Relaxed structures from a DFT study of the aqueous cleavage of the Si-O bond of SiH(CH3)2-OSiH3 (a cluster model of a silylated oxide or low-k film) by F⁻; 3 further explicit waters

They can include metastable forms and fragments. Learned potentials proposed many of the starting structures.

The reactants' complex (2 C, 1 F, 16 H, 4 O and 2 Si atoms, charge -1, singlet), relaxed in B3LYP-D4 in a continuum of water:
25
pbc="F F F"
C 1.216 0.87 1.175
Si 0.947 -0.961 1.06
C -0.04 -1.637 2.481
O 0.107 -1.264 -0.369
Si -0.407 -2.625 -1.167
F -1.18 2.47 -2.069
O -0.074 4.108 -0.398
O 0.759 0.758 -2.481
O -2.2 0.652 -0.49
H 0.251 1.4 1.223
H 1.781 1.25 0.31
H 1.783 1.106 2.091
H 2.244 -1.681 0.945
H -0.216 -2.72 2.368
H 0.498 -1.476 3.43
H -1.017 -1.132 2.549
H 0.679 -3.635 -1.182
H -1.597 -3.188 -0.485
H -0.758 -2.226 -2.547
H 0.395 3.541 0.231
H -0.5 3.471 -1.041
H 0.603 0.103 -1.78
H 0.031 1.425 -2.354
H -1.458 0.03 -0.404
H -1.846 1.361 -1.093

The products' complex (2 C, 1 F, 16 H, 4 O and 2 Si atoms, charge -1, singlet), relaxed in B3LYP-D4 in a continuum of water:
25
pbc="F F F"
C 1.607 0.81 -1.066
Si 1.604 -0.847 -1.888
C 2.929 -1.995 -1.297
O -1.54 0.771 1.363
Si -0.828 2.169 1.726
F 0.153 -1.565 -1.527
O -2.236 0.189 -1.136
O -3.884 0.126 2.395
O -0.276 -1.557 1.459
H 2.524 1.357 -1.341
H 0.739 1.412 -1.376
H 1.587 0.7 0.03
H 1.587 -0.733 -3.368
H 2.842 -2.985 -1.773
H 3.919 -1.578 -1.545
H 2.874 -2.122 -0.204
H 0.565 1.996 2.247
H -1.569 2.935 2.778
H -0.716 3.09 0.551
H -2.997 0.383 1.998
H -1.97 0.434 -0.202
H -1.555 -0.443 -1.415
H -4.441 -0.085 1.631
H -0.735 -0.666 1.437
H -0.183 -1.796 0.525

An intermediate (2 C, 1 F, 16 H, 4 O and 2 Si atoms, charge -1, singlet), relaxed in B3LYP-D4 in a continuum of water:
25
pbc="F F F"
C 0.088 -1.062 1.211
Si 0.89 0.056 -0.077
C 2.458 0.979 0.411
O -0.241 1.471 0.293
Si -0.314 2.639 1.421
F 1.894 -1.406 -0.719
O -2.386 -1.966 -1.739
O -2.54 0.727 -0.903
O 0.195 -3.108 -1.794
H -0.149 -0.497 2.126
H -0.865 -1.457 0.819
H 0.722 -1.921 1.478
H 0.389 0.117 -1.477
H 2.362 1.399 1.427
H 3.352 0.339 0.394
H 2.63 1.829 -0.272
H -1.697 3.188 1.472
H 0.028 2.143 2.784
H 0.609 3.77 1.122
H -2.355 -1.033 -1.433
H -1.712 1.032 -0.445
H -3.23 0.772 -0.225
H -1.457 -2.286 -1.735
H 0.875 -2.49 -1.421
H 0.455 -3.238 -2.718

A reactant or product on its own (2 C, 10 H, 1 O and 2 Si atoms, singlet), relaxed in B3LYP-D4 in a continuum of water:
15
pbc="F F F"
C -0.724 -1.777 -0.343
Si -0.643 -0.204 0.646
C 0.834 -0.171 1.776
O -0.582 1.098 -0.388
Si 0.259 1.811 -1.601
H -0.81 -2.647 0.33
H 0.189 -1.904 -0.949
H -1.593 -1.78 -1.022
H -1.894 -0.024 1.43
H 0.782 -1.007 2.495
H 1.769 -0.274 1.2
H 0.881 0.771 2.347
H 1.596 2.244 -1.122
H -0.504 2.995 -2.063
H 0.44 0.869 -2.735
